Calculated properties

According to HSE, the F$_{\mathrm{Se}}$ defect in rhombohedral BiSiSe$_{3}$ (space group R-3) has a (+1/-1) level relative to the valence band maximum of 0.59 eV and a (+1/-1) level's depth below the conduction band minimum of 0.71 eV.
At the PBE0 level, Ca on La's site next to Si on Al's site in rhombohedral LaAlO3 (space group R-3c) shows a (+1/0) level relative to the valence band maximum of 0.51 eV.
According to r2SCAN with HSE06 band edges, interstitial N in Hf2(CN2)N2 (space group P-3m1) (remark: further charges may be stable) has a (+3/+2) level relative to the valence band maximum of 0.79 eV.
At the DD-RSH-CAM level, the H$_{\mathrm{i}}$ defect in monoclinic Nb$_{2}$SiTe$_{4}$ (space group P2$_{1}$/c) shows a (+1/0) level relative to the valence band maximum of 0.15 eV and a (+1/0) level's depth below the conduction band minimum of 0.21 eV.
According to HSE, Se on Bi's site in Bi2Se3 (space group C2/m) (site 4i at 0.23 0 0.7) (remark: further charges may be stable) has a (+1/-1) level relative to the valence band maximum of 0.76 eV and a (+1/-1) level's depth below the conduction band minimum of 0.08 eV.
At the HSE level, interstitial Ag in amorphous La2Si2O7 (mean over sites) (remark: this method failed its lab check; a learned potential made the glass) shows a (+2/+1) level relative to the valence band maximum of 0.90 eV, a (+2/+1) level's depth below the conduction band minimum of 4.93 eV, a (+1/0) level relative to the valence band maximum of 4.45 eV and a (+1/0) level's depth below the conduction band minimum of 1.39 eV.
At the r2SCAN with HSE06 band edges level, the Nb$_{\mathrm{Hf}}$ defect in monoclinic Ca$_{2}$HfZrO$_{6}$ (space group P2$_{1}$/c) (remark: further charges may be stable) shows a (+1/0) level relative to the valence band maximum of 4.57 eV, a (+1/0) level's depth below the conduction band minimum of 1.28 eV, a (0/-1) level relative to the valence band maximum of 4.92 eV, a (0/-1) level's depth below the conduction band minimum of 0.94 eV, a (-1/-2) level relative to the valence band maximum of 5.45 eV and a (-1/-2) level's depth below the conduction band minimum of 0.40 eV.
According to DD-RSH-CAM, Mg on Al's site in Al2CS (space group I-42d) has a (+1/0) level relative to the valence band maximum of 0.59 eV and a (+1/0) level's depth below the conduction band minimum of 2.32 eV.
At the HSE level, the V$_{\mathrm{As}}$ defect in tetragonal Cd$_{2}$SnSiAs$_{4}$ (space group I-4) shows a (+1/0) level relative to the valence band maximum of 0.57 eV, a (+1/0) level's depth below the conduction band minimum of 0.34 eV, a (0/-1) level relative to the valence band maximum of 0.70 eV and a (0/-1) level's depth below the conduction band minimum of 0.21 eV.
According to r2SCAN with HSE06 band edges, the C$_{\mathrm{O}}$ defect in orthorhombic Ge$_{2}$ON$_{2}$ (space group Cmc2$_{1}$) has a (+4/+3) level relative to the valence band maximum of 0.14 eV, a (+3/+2) level relative to the valence band maximum of 0.53 eV and a (0/-1) level's depth below the conduction band minimum of 0.73 eV.
At the HSE level, Bi vacancy in LaMg3Bi3 (space group R-3) (remark: further charges may be stable) shows a (+1/0) level relative to the valence band maximum of 0.78 eV and a (+1/0) level's depth below the conduction band minimum of 0.26 eV.
At the r2SCAN with HSE06 band edges level, interstitial F in Li2HfF6 (space group P-31m) shows a (+2/+1) level relative to the valence band maximum of 0.12 eV.
At the r2SCAN+rVV10 with HSE06 band edges level, interstitial Bi in Ba4Bi2O (space group I4mm) (remark: further charges may be stable) shows a (+3/+1) level relative to the valence band maximum of 0.16 eV.
According to HSE, the Sn$_{\mathrm{Sb}}$ defect in rhombohedral Sb$_{2}$TeSe$_{2}$ (space group R3m) (on the 3a site, fractional coordinates 0, 0, 0.21) has a (0/-1) level relative to the valence band maximum of 0.00 eV and a (0/-1) level's depth below the conduction band minimum of 0.64 eV.
According to r2SCAN with HSE06 band edges, the O$_{\mathrm{i}}$ defect in tetragonal perovskite barium titanate (remark: By its imaginary polar vibration the perfect crystal would distort at 0 K, and these numbers are for the undistorted form) has a (+1/0) level relative to the valence band maximum of 0.83 eV, a (+1/0) level's depth below the conduction band minimum of 2.48 eV, a (0/-2) level relative to the valence band maximum of 2.50 eV and a (0/-2) level's depth below the conduction band minimum of 0.81 eV.
At the r2SCAN with HSE06 band edges level, the N$_{\mathrm{Ga}}$ defect in monoclinic La$_{2}$GaN$_{3}$ (space group C2/c) (remark: further charges may be stable) shows a (+3/+2) level relative to the valence band maximum of 0.34 eV, a (+3/+2) level's depth below the conduction band minimum of 2.28 eV, a (0/-2) level relative to the valence band maximum of 1.29 eV and a (0/-2) level's depth below the conduction band minimum of 1.33 eV.
At the r2SCAN with HSE06 band edges level, W on Ta's site in wolframite-type ScTaO4 (space group P2/c) shows a (+1/0) level relative to the valence band maximum of 4.20 eV, a (+1/0) level's depth below the conduction band minimum of 1.60 eV, a (0/-1) level relative to the valence band maximum of 4.66 eV, a (0/-1) level's depth below the conduction band minimum of 1.15 eV, a (-1/-2) level relative to the valence band maximum of 5.09 eV and a (-1/-2) level's depth below the conduction band minimum of 0.71 eV.
At the DD-RSH-CAM level, the Sb$_{\mathrm{Al}}$ defect in tetragonal In$_{2}$AlSb$_{3}$ (space group I-4m2) shows a (+2/+1) level relative to the valence band maximum of 0.25 eV, a (+2/+1) level's depth below the conduction band minimum of 0.78 eV, a (+1/0) level relative to the valence band maximum of 0.60 eV and a (+1/0) level's depth below the conduction band minimum of 0.43 eV.
According to HSE, the O$_{\mathrm{i}}$ defect in triclinic ordered Ga$_{1.5}$Al$_{0.5}$O$_{3}$ (space group P-1) has a (+2/+1) level relative to the valence band maximum of 0.40 eV and a (+2/+1) level's depth below the conduction band minimum of 4.23 eV.
At the r2SCAN+rVV10 with HSE06 band edges level, the Co$_{\mathrm{Pb}}$ defect in rock-salt lead telluride (remark: further charges may be stable) shows a (0/-1) level relative to the valence band maximum of 0.80 eV and a (0/-1) level's depth below the conduction band minimum of 0.35 eV.
At the r2SCAN with HSE06 band edges level, the Ga$_{\mathrm{N}}$ defect in wurtzite gallium nitride shows a (+2/+1) level relative to the valence band maximum of 1.41 eV, a (+2/+1) level's depth below the conduction band minimum of 1.79 eV, a (+1/0) level relative to the valence band maximum of 1.89 eV, a (+1/0) level's depth below the conduction band minimum of 1.31 eV and a (0/-1) level's depth below the conduction band minimum of 0.56 eV.
At the r2SCAN+rVV10 with HSE06 band edges level, the Gd$_{\mathrm{Hg}}$ defect in orthorhombic CuHg$_{2}$AlTe$_{4}$ (space group Pmn2$_{1}$) (remark: 4f levels left out) shows a (+1/-1) level relative to the valence band maximum of 0.76 eV and a (+1/-1) level's depth below the conduction band minimum of 0.26 eV.
According to HSE, the V$_{\mathrm{Pd}}$ defect in vysotskite (palladium sulfide) (space group P4$_{2}$/m) (4j site at (0.47, 0.26, 0)) (remark: further charges may be stable) has a (+2/0) level relative to the valence band maximum of 0.23 eV, a (+2/0) level's depth below the conduction band minimum of 0.62 eV, a (0/-1) level relative to the valence band maximum of 0.45 eV, a (0/-1) level's depth below the conduction band minimum of 0.40 eV, a (-1/-2) level relative to the valence band maximum of 0.61 eV and a (-1/-2) level's depth below the conduction band minimum of 0.24 eV.
According to DD-RSH-CAM, Al on Si's site in HfSiO4 (space group I41/amd) (remark: further charges may be stable) has a (+1/0) level relative to the valence band maximum of 1.49 eV and a (+1/0) level's depth below the conduction band minimum of 7.43 eV.
At the r2SCAN with HSE06 band edges level, the W$_{\mathrm{Nb}}$ defect in fergusonite yttrium niobate shows a (+1/0) level relative to the valence band maximum of 4.09 eV, a (+1/0) level's depth below the conduction band minimum of 1.15 eV, a (0/-1) level relative to the valence band maximum of 4.76 eV and a (0/-1) level's depth below the conduction band minimum of 0.48 eV.
At the r2SCAN+rVV10 with HSE06 band edges level, Re on B's site in h-BN (space group P63/mmc) shows a (-1/-2) level relative to the valence band maximum of 5.10 eV, a (-1/-2) level's depth below the conduction band minimum of 0.42 eV, a (-2/-3) level relative to the valence band maximum of 5.35 eV and a (-2/-3) level's depth below the conduction band minimum of 0.17 eV.
According to r2SCAN with HSE06 band edges, Ni on Sr's site in cubic SrTiO3 (space group Pm-3m) (remark: The perfect crystal gains by a distortion that a defect or a carrier set off in another calculation, so it is probably unstable at 0 K, and these numbers are for the undistorted form; this method failed its lab check on such levels) has a (+2/+1) level relative to the valence band maximum of 0.73 eV and a (0/-1) level's depth below the conduction band minimum of 0.42 eV.
According to DD-RSH-CAM, the Si$_{\mathrm{Ga}}$ defect in monoclinic Cu$_{2}$Ga$_{2}$Te$_{3}$S (space group C2) has a (+1/0) level relative to the valence band maximum of 1.55 eV, a (+1/0) level's depth below the conduction band minimum of 0.26 eV, a (0/-1) level relative to the valence band maximum of 1.55 eV and a (0/-1) level's depth below the conduction band minimum of 0.26 eV.
At the r2SCAN with HSE06 band edges level, the O$_{\mathrm{i}}$ defect in β-magnesium molybdate (space group C2/m) (remark: further charges may be stable) shows a (+2/+1) level relative to the valence band maximum of 0.32 eV.
At the r2SCAN with HSE06 band edges level, Al on Ti's site in Li2Ti6O13 (space group C2/m) (site 4i at 0.23 0 0.77) (remark: further charges may be stable) shows a (+2/-1) level relative to the valence band maximum of 1.26 eV and a (+2/-1) level's depth below the conduction band minimum of 3.37 eV.
At the HSE level, the N$_{\mathrm{i}}$ defect in trigonal Y$_{2}$ScN$_{3}$ (space group P-3m1) shows a (+2/+1) level relative to the valence band maximum of 0.18 eV, a (+2/+1) level's depth below the conduction band minimum of 0.81 eV, a (+1/0) level relative to the valence band maximum of 0.74 eV, a (+1/0) level's depth below the conduction band minimum of 0.26 eV, a (0/-1) level relative to the valence band maximum of 0.80 eV and a (0/-1) level's depth below the conduction band minimum of 0.19 eV.
At the r2SCAN with HSE06 band edges level, O vacancy in CsSb(PO4)2 (space group P-3) (site 2d at 1/3 2/3 0.15) (remark: further charges may be stable) shows a (+2/+1) level relative to the valence band maximum of 1.89 eV.